First-principles data

r2SCAN gives HfZr2Ni3PdAs4 (Pm) a states at the Fermi level per eV per atom of its element (Hf 5d) of 0.17, a states at the Fermi level per eV per atom of its element (Zr 4d) of 0.22, a states at the Fermi level per eV per atom of its element (Ni 3d) of 0.16, a states at the Fermi level per eV per atom of its element (Pd 4d) of 0.066, a states at the Fermi level per eV per atom of its element (As 4s) of 0.005 and a states at the Fermi level per eV per atom of its element (As 4p) of 0.062.
r2SCAN gives the gadolinium phosphide GdP<sub>5</sub> (P2<sub>1</sub>/m, monoclinic) an elastic constant (C46) of -6.7 GPa.
r2SCAN predicts that Ge2 Rh5 Si1 (Pbam, orthorhombic) has a plasma frequency of 2.63 eV, a rms Fermi velocity of 2.50 ×10⁵ m/s, a resistivity times mean free path of 19.5 ×10⁻¹⁶ Ω m², a lowest plasma frequency of 2.01 eV, a highest plasma frequency of 2.97 eV and a resistivity times mean free path along best axis of 16.0 ×10⁻¹⁶ Ω m².
r2SCAN predicts that HfTi2Ni (P4/mmm) has a mean Bader charge (Hf) of -0.27 e, a mean Bader charge (Ti) of 0.87 e and a mean Bader charge (Ni) of -1.48 e.
r2SCAN shifted to the HSE06 gap+SOC predicts that Bi2 Cl1 I1 O2 (P4mm, tetragonal) has a refractive index at 589 nm (across c) of 2.93 and a refractive index at 589 nm (along c) of 2.64.
r2SCAN+U gives NaSr2CeF8 (I-4m2) a net moment of 0.08 μB/atom.
r2SCAN predicts that Y2PdSn4 (Amm2) has a mean Bader charge (Y) of 1.65 e, a mean Bader charge (Pd) of -1.11 e and a mean Bader charge (Sn) of -0.54 e.
r2SCAN gives the potassium indium ruthenium oxide K<sub>3</sub>In<sub>3</sub>RuO<sub>8</sub> (R-3m, rhombohedral) a field gradient Vzz (K) of -4.98 ×10²¹ V/m², a field gradient's asymmetry (K) of 0.22, a quadrupole coupling size (K) of 7.27 MHz, a highest NQR line (K) of 3.66 MHz, a field gradient Vzz (In) of 9.13 ×10²¹ V/m² and a field gradient's asymmetry (In) of 0.00.
r2SCAN+rVV10 gives C<sub>10</sub>H<sub>10</sub>N<sub>4</sub>S (P-1, triclinic) a nearest neighbours (H–N) of 1.03 Å, a nearest neighbours (C–H) of 1.08 Å, a nearest neighbours (C–N) of 1.28 Å, a nearest neighbours (N–N) of 1.36 Å, a nearest neighbours (C–C) of 1.38 Å and a nearest neighbours (C–S) of 1.68 Å.
r2SCAN predicts that the magnesium indium arsenide MgIn<sub>2</sub>As<sub>2</sub> (P6<sub>3</sub>/mmc, hexagonal) has a reflectance (450 nm) of 50 %, a reflectance (550 nm) of 45 %, a reflectance (633 nm) of 43 % and a reflectance (650 nm) of 42 %.
r2SCAN shifted to the HSE06 gap predicts that the strontium scandium hydride SrScH<sub>5</sub> (C2/c, monoclinic) has a refractive index at long wavelengths of 2.04, an electronic permittivity of 4.15, a refractive index at 589 nm of 2.12, a birefringence at long wavelengths of 0.057, a birefringence at 589 nm of 0.069 and a Abbe number of 17.
r2SCAN+SOC predicts that the barium calcium gallium oxide BaCaGa<sub>4</sub>O<sub>8</sub> (P-31m, trigonal) has a valence spin splitting of 0.00 meV, a valence spin splitting coefficient α of 0.00 eV Å, a conduction spin splitting of 0.00 meV and a conduction spin splitting coefficient α of 0.00 eV Å.
r2SCAN predicts that Ag1 Mg1 O4 P1 (P-1, triclinic) has an electrons per atom (filled shells, Ag 4d) of 9.9, a band centre from the valence band top (filled shells, Ag 4d) of -2.00 eV, an electrons per atom (filled shells, P 3p) of 1.0, a band centre from the valence band top (filled shells, P 3p) of -6.25 eV, an electrons per atom (filled shells, O 2p) of 5.2 and a band centre from the valence band top (filled shells, O 2p) of -4.01 eV.
HSE06 gives Cr4USe8 (R-3m) a theoretical least direct gap of 0.70 eV.
r2SCAN gives intermetallic Ag<sub>8</sub>In<sub>2</sub>Ga (C2/m, monoclinic) an elastic constant (C44) of 39.3 GPa, an elastic constant (C55) of 12.0 GPa, an elastic constant (C66) of 36.6 GPa, an elastic constant (C15) of -10.3 GPa, an elastic constant (C25) of -2.4 GPa and an elastic constant (C35) of 12.0 GPa.
r2SCAN+rVV10 gives the thallium palladium neptunium telluride TlPdNpTe<sub>3</sub> (P2<sub>1</sub>/m, monoclinic) a states at the Fermi level of 0.40 per eV per atom.
r2SCAN+rVV10 predicts that CsCl-type ThBi has a nearest neighbours (Th–Bi) of 3.41 Å.
r2SCAN predicts that intermetallic NiGa<sub>3</sub> (Cmcm, orthorhombic) has a states at the Fermi level per eV per atom of its element (Ni 3d) of 0.25, a states at the Fermi level per eV per atom of its element (Ga 4s) of 0.054 and a states at the Fermi level per eV per atom of its element (Ga 4p) of 0.18.
r2SCAN gives O4 Pd1 Sb1 (I4<sub>1</sub>md, tetragonal) a states at the Fermi level of 0.12 per eV per atom.
r2SCAN predicts that the titanium copper nitride Ti<sub>2</sub>CuN (Cmcm, orthorhombic) has a reflectance (450 nm) of 48 %, a reflectance (550 nm) of 53 %, a reflectance (633 nm) of 53 % and a reflectance (650 nm) of 54 %.
r2SCAN+rVV10 predicts that I4 Rb2 Se1 (I4/mmm, tetragonal) has a mean Bader basin volume (Rb) of 29.3 Å³, a mean Bader basin volume (Se) of 30.7 Å³ and a mean Bader basin volume (I) of 51.1 Å³.
r2SCAN+rVV10 predicts that I-phase copper(I) tetrathiomolybdate has an elastic constant (C11) of 126 GPa, an elastic constant (C12) of 14.8 GPa, an elastic constant (C13) of 12.7 GPa, an elastic constant (C33) of 28.8 GPa, an elastic constant (C44) of 12.8 GPa and an elastic constant (C66) of 24.3 GPa.
r2SCAN predicts that La3Zr2TaN6 (C2/m) has a unscreened plasma energy of free electrons of 4.92 eV, a least unscreened plasma energy over polarisations of 4.70 eV, a lowest plasmon of 13.66 eV, a plasmonic quality −ε1/ε2 at 633 nm of 1.6, a sunlight absorbed by an opaque piece of 40 % and a daylight through a 10 nm film of 77 %.
r2SCAN predicts that the barium rhodium tantalum oxide Ba<sub>2</sub>RhTaO<sub>6</sub> (P6<sub>3</sub>/mmc, hexagonal) has an energy above hull of 0.0 meV/atom, a cohesive energy of 6.20 eV/atom, a density of 7.90 g/cm³ and a formation energy with spin-orbit coupling of -2.753 eV/atom.
r2SCAN predicts that the calcium rhodium germanide Ca<sub>2</sub>Rh<sub>2</sub>Ge (C2/c, monoclinic) has a mean Bader charge (Ca) of 1.34 e, a mean Bader charge (Rh) of -1.22 e and a mean Bader charge (Ge) of -0.24 e.
r2SCAN predicts that the strontium gallium nitride Sr<sub>6</sub>Ga<sub>2</sub>N (P2<sub>1</sub>/c, monoclinic) has a largest spin moment within a sphere of 0.29 μB.
r2SCAN+rVV10 gives the cesium potassium europium antimonide CsKEu<sub>2</sub>Sb<sub>2</sub> (P4mm, tetragonal) a quadrupole coupling size (K) of 0.796 MHz, a highest NQR line (K) of 0.398 MHz, a field gradient Vzz (Eu) of 5.05 ×10²¹ V/m², a field gradient's asymmetry (Eu) of 0.07, a quadrupole coupling size (Eu) of 110 MHz and a highest NQR line (Eu) of 33.0 MHz.
r2SCAN gives intermetallic CaMgCuGa (C2/m, monoclinic) an interband ε2 (3 eV) of 8.4 and an interband ε2 (5 eV) of 4.3.
r2SCAN+U+rVV10 predicts that Br1 Cl1 Fe1 (Cmc2<sub>1</sub>, orthorhombic) has an electron mass (along a) of 0.80 m_e and an electron mass (along b) of 6.6 m_e.
r2SCAN predicts that intermetallic Ba<sub>2</sub>Ag<sub>12</sub>Al<sub>5</sub> (R-3m, rhombohedral) has a unscreened plasma energy of free electrons of 3.94 eV, a least unscreened plasma energy over polarisations of 3.77 eV, a lowest plasmon of 8.84 eV, a plasmonic quality −ε1/ε2 at 633 nm of 0.80, a sunlight absorbed by an opaque piece of 30 % and a daylight through a 10 nm film of 31 %.
r2SCAN gives Mg5Ag6 (Immm) a nearest neighbours (Mg–Ag) of 2.71 Å and a nearest neighbours (Ag–Ag) of 2.86 Å.
r2SCAN gives intermetallic NiRu<sub>2</sub>Al<sub>3</sub> (Cmmm, orthorhombic) a volume of 12.8 Å³/atom.